We ran DFT (LDA) on Ti₂Si₅C₇ (space group R3m, no. 160) (remark: doubtful: it includes the strain energy of another functional's geometry) and found that its formation energy is -0.16 eV per atom.
We ran hybrid DFT (HSE06) on LaYNi₄Sn₂ (space group P6̄m2, no. 187) (remark: doubtful: it includes the strain energy of another functional's geometry) and found that its formation energy is -0.55 eV per atom.
When Rb₂PdH₄ (space group I4/mmm, no. 139) is calculated with DFT (r2SCAN), the formation energy is -0.35 eV per atom.
We ran hybrid DFT (HSE06) on Ir₂CoPt (space group R3m, no. 160) (remark: doubtful: it includes the strain energy of another functional's geometry) and found that its formation energy is -0.09 eV per atom.
We ran PET-OMat-S (machine-learned potential) on InBP₂ (space group P3m1, no. 156) and found that its formation energy is 0.13 eV per atom.
When RhCu₅ (space group C2/m, no. 12) is calculated with GAM (remark: doubtful: it includes the strain energy of another functional's geometry), the formation energy is 0.04 eV per atom.
We ran SevenNet-0 (machine-learned potential) on LuBiO₄ (space group P2₁/c, no. 14) and found that its formation energy is -2.07 eV per atom.
We ran PET-MAD-S 1.6 (machine-learned potential) on Y₄N₂Te₃ (space group C2/m, no. 12) and found that its formation energy is -1.83 eV per atom.